Calculated properties

| Compound | Symmetry | Case | Functional | Remark | Result |
|---|---|---|---|---|---|
| GaP(110) surface without adsorbates | - | reaction Bi (adatom) + P (top layer) → Bi (top layer) + P (adatom) (incorporation of an adatom), 1.25 nm² supercell | r2SCAN+rVV10 | - | mean length of the Bi atom's bonds to the host (as an adatom) 2.88 Å; mean length of the Bi atom's bonds to the host (in the top layer) 2.82 Å |
| a-In–Ga–Zn–O with cation ratio In:Ga:Zn = 1:3:6 | - | O atom (neighbours Ga at 1.79 Å (which has 4 O), Zn at 1.91 Å (4 O), Zn at 1.94 Å (4 O)), quenched, defect-free, sample ID 6 | r2SCAN ΔSCF | not checked against measurements; a learned potential made the glass | core-level O 1s binding-energy shift (relative to its element's mean in the defect-free film) 0.11 eV |
| a shorted capacitor of polar (Pca21) Hf0.5Zr0.5O2 (001) between W(110) electrodes | - | 8 cation planes thick, ordered alloy, bcc W strained to fit the film, abrupt single-domain model, polarization counted from cubic fluorite, with Sc in place of all the outermost cations and 1/2 O removed for each outermost cation at its top interface, polarized toward the top interface | r2SCAN+rVV10 | not checked against measurements; the film became distorted at an interface | shift of the top interface's electron barrier from the stoichiometric interface's -1.25 eV |
| reaction Ti(N(CH3)2)2Cl2* → Ti(N(CH3)2)2Cl* + Cl* on Al-terminated γ-TiAl(110) precovered with 6.6 H per nm² | - | supercell area of 1.37 nm² | harmonic transition-state theory on optB88-vdW//rev-vdW-DF2 | the same calculation in rev-vdW-DF2 missed its lab check on clean surfaces' barriers; counts from the reactant's rearranged layer; may be too fast, as any rise to the separated fragments isn't counted | log10 of the reaction probability per collision from the gas (300 °C, if the layer doesn't block it) 0.0 |
| 4H-SiC | P63mc | Na on C's site, 4H polytype, hexagonal (h) C site, charge +2, 1 unpaired electron, Na relaxed off the site, like an interstitial beside a vacancy | GGA-PBEsol | from a small supercell, whose images affect the defect strongly; rough, as a distortion around the defect is nearly unstable; sensitive to a small gap between the defect's levels | stretching force constant between Na and Si (the nearest Si among the neighbors of Na and of its starting site) 8.4 eV/Å²; stretching force constant between Na and Si (the 2nd to 3rd nearest Si among the neighbors of Na and of its starting site) 6.7 eV/Å²; stretching force constant between Na and C (the 2 nearest C among the neighbors of Na and of its starting site) 1.7 eV/Å²; stretching force constant between Na and C (the 3rd to 4th nearest C among the neighbors of Na and of its starting site) 1.3 eV/Å²; stretching force constant between Na and Si (the 4th nearest Si among the neighbors of Na and of its starting site) 1.3 eV/Å² |
| pristine (001) facet of m-HfO2 | - | surface Hf atom (bonded to 4 O and 2 H; 0.9 Å below the adsorbate-free surface's top heavy atom) beside reacted SiH3(NiPr2) (split into C6H16NSi (on Hf and O) and H (on Hf)), areal coverage of 0.95 per square nanometer | HSE06 ΔSCF on r2SCAN+rVV10 geometries | its lab check passed, but had no case like this; the surface is metastable, as it has a lower form; other products may be lower; less sure for a transition metal in a compound | core-level Hf 4f7/2 binding-energy shift (relative to the substrate's own line) -0.13 eV |
| SnS-type SnGeSSe monolayer with Ge and Se on top and Sn and S on the bottom | - | optimized from a polar starting geometry | r2SCAN meta-GGA | not checked against measurements | valence band maximum relative to the vacuum above -5.256 eV; conduction band minimum relative to the vacuum above -3.550 eV |
| amorphous In-Zn oxide (In:Zn = 5:1) | - | In atom (bonded to 5 O at 2.09 to 2.16 Å) (the higher in coupling of 2 such), defect-free, quenched sample 4 | HSE06 on r2SCAN geometries | such values missed their lab check, which had only other elements; a learned potential made the glass | quadrupole coupling C_Q of ¹¹⁵In 228 MHz |
| alpha-Al2O3 | - | oxygen divacancy (V_O–V_O), total magnetic moment 1 μB for q = +1 and 0 μB for q = 0 | DD-r2SCAN | such barriers missed their lab check, and real ones can be far lower | Marcus capture barrier (electron capture at charge +1) 2.32 eV |
| surface reaction O3* → O2* + O* on the (211) face of rhodium at an initial methylcyclopentadienyl (MeCp) coverage of 1.7 nm⁻² | - | supercell area of 1.78 nm² | harmonic transition-state theory on r2SCAN+rVV10//rev-vdW-DF2 | the same calculation in rev-vdW-DF2 missed its lab check on clean surfaces' barriers; the layer rearranges into a lower form than its reference; it may split as it lands; the layer has a lower arrangement that the search missed; no saddle was found on the path; the slab's lower magnetic state isn't used | log10 of the backward rate constant in s⁻¹ (300 °C, per site at unit coverages) -11.5 |
| gas-phase reaction Ru(dmpd)2 + Si(OH)(NH2)3 → Ru(OSi(NH2)3)(dmpd) + Hdmpd | - | second reactant: a molecular model of a silanol on nitride; surface modeled: silicon nitride; Hdmpd: 2,4-dimethyl-1,3-pentadiene, dmpd: 2,4-dimethylpentadienyl | ωB97X-D3(BJ) | - | activation entropy at 298 K and 1 bar (from separated reactants, singlet path) -191.2 J/(mol K); zero-point contribution to the activation enthalpy (from separated reactants, singlet path) -9.4 kJ/mol |
| Ag on Ti's site in amorphous TiN | - | mean over sites | RPBE on r2SCAN geometries | not checked against measurements; a learned potential made the glass; only 2 sites gave a value; sites were chosen for an easy hop of the host's atom | binding energy to a neighbouring Ti vacancy (positive if they attract) -0.35 eV |